Calculations on a free-standing (100) film of 6 cation layers cut from monoclinic (P21/c) Hf0.5Zr0.5O2 (Hf and Zr in alternate planes, with 2 H2O taken up on each face per 27 Å² cell) with r²SCAN+rVV10 (remark: not checked against measurements) yield a mean bond length of OH bound to 2 cations (at the surface) of 2.12 Å, a mean Bader charge of OH bound to 2 cations (at the surface) of -0.67 e, a mean bond length of H2O bound to 1 cation (at the surface) of 2.21 Å and a mean Bader charge of H2O bound to 1 cation (at the surface) of -0.01 e.
With ωB97M-V//ωB97X-D3(BJ), we obtain for the gas-phase dissociation InF3(NCMe)⁻ (in loosely held pieces) → InF2(NCMe) + F⁻ (NCMe: acetonitrile) (remark: not checked against measurements) a dissociation energy at 0 K of 3.40 eV.
Calculations on a Si vacancy near the interface of SiO2 on 4H-SiC(11-20) (depth 2.3 Å in 4H-SiC, interface 1) with HISS (remark: one site in one model; shallow levels aren't counted; the defect moves or rebonds away from this site; a broken-symmetry spin state) yield a stable charge with the Fermi level at the VBM of 4H-SiC of 2 e and a stable charge with the Fermi level at the CBM of 4H-SiC of -3 e.
With LC-ωPBE-D3(BJ)/SMD//B3LYP-D4 with no outer waters, we obtain for the aqueous conversion of [Ru(C6H12NO4)(H2O)2]²⁺ (octahedral, doublet, ligand bound by 2 alcohol OH, 1 amine N and 1 carboxyl O, protonated at coordinated alcohol O ×2) to [Ru(C6H12NO4)(H2O)3]²⁺ (octahedral, doublet, ligand bound by 1 alcohol OH, 1 amine N and 1 carboxyl O, protonated at alcohol O and coordinated alcohol O) (balanced by liquid water; ligand, in any protonation state: bicinate) (remark: not checked against measurements) a standard Gibbs energy change at 25 °C of 3.5 kJ/mol.
With HSE06 on r²SCAN geometries, we obtain for an In atom (bonded to 6 O; 3.59 Å from the defect) at an O vacancy (charge +2; the missing O was bonded to 1 In, 1 Ga and 1 Zn; nearest metals Zn at 2.2 Å, Ga at 2.5 Å, In at 2.7 Å, Ga at 3.2 Å and In at 3.4 Å) in a-InGaZnO4 cooled at a rate of 3 × 10¹² K/s (remark: such values missed their lab check, which had only other elements; a learned potential made the glass) a quadrupole coupling C_Q of ¹¹⁵In of 174 MHz.
Calculations on the aqueous conversion of [WO2(C6H5O)(OH)(H2O)2] (distorted octahedral, singlet, ligand bound by 1 phenolic O) to [WO2(C6H5O)(OH)(H2O)] (trigonal bipyramidal, singlet, ligand bound by 1 phenolic O) (balanced by liquid water; ligand, in any protonation state: phenolate) with ωB97M-V/SMD//B3LYP-D4 with no outer waters (remark: not checked against measurements) yield a standard Gibbs energy change at 25 °C of 4.1 kJ/mol.
With rev-vdW-DF2, we obtain for CH2CHCH(CH2)O* → CH2CHCHCH2* + O* on Ir(111) (remark: this method missed its lab check) an activation barrier from the adsorbed reactant of 1.01 eV.
Calculations on a surface Ti atom (bonded to 8 Si, and to Cl and Si of the adsorbate; 0.1 Å above the adsorbate-free surface's top heavy atom; one of 2 alike) beside reacted Si2Cl6 (split into Cl2Si2 (on Si and Ti), 3 × Cl (on Ti) and Cl (on Si and Ti)) on bare (001) surface of C54-TiSi2 (adsorbed at an areal density of 0.64/nm²) with r²SCAN ΔSCF on r²SCAN+rVV10 geometries (remark: its lab check passed, but had no case like this; the thin slab distorts; the surface is metastable, as it has a lower form; other products may be lower) yield a core-level Ti 2p3/2 binding-energy shift (relative to the substrate's own line) of 0.80 eV, an initial-state part of the Ti 2p3/2 shift (relative to the substrate's own line) of 1.14 eV and a final-state (screening) part of the Ti 2p3/2 shift (relative to the substrate's own line) of -0.34 eV.